Computed values

- underdense amorphous InGaZnO4 of density 5.53 g/cm³, O atom (bonded to 2 Ga and 1 Zn; 3.43 Å from the defect) at an O vacancy holding one H (charge +1; as H on metal; the missing O was bonded to 2 In and 1 Ga; nearest metals In at 2.0 Å, In at 2.2 Å, Ga at 2.9 Å, Ga at 3.1 Å and Zn at 3.2 Å): LAK on r2SCAN geometries (remark: such values missed their lab check; a learned potential made the glass) quadrupole coupling C_Q of ¹⁷O -4.74 MHz